{"compound": "monoclinic HfO₂", "space_group": "P2₁/c, no. 14", "system": "Cu_{Hf} defect, charge -2, spin 1/2, about C1 symmetry, nucleus: O with 1 Cu at 1.96 Å and 3 Hf at 2.12 to 2.23 Å, 1.96 Å from the atom with the most spin", "method": "HSE06", "oxygen-17 hyperfine interaction tensor eigenvalue closest to zero [MHz]": -24.5, "intermediate-magnitude principal value of the ¹⁷O hyperfine tensor [MHz]": -24.7, "¹⁷O A-tensor eigenvalue of largest magnitude [MHz]": -49.7, "core spin-polarisation contribution to A_iso(¹⁷O) [MHz]": 5.92}